Calculated properties

Crystal & Symmetry & System & Functional & E_vac − EF [eV] \\
\hline
YZrN₂(11-20) slab & R-3m, no. 166 & 13.2 Å slab & LDA & 2.14 \\